| Compound | Symmetry | Method | Remark | E_mix (ref. GeI2 and CdI2, both R-3m) [meV/atom] |
|---|---|---|---|---|
| monoclinic Cd1 Ge1 I4 | P2/m | DFT (LDA) | doubtful: it includes the strain energy of another functional's geometry | 5.422 |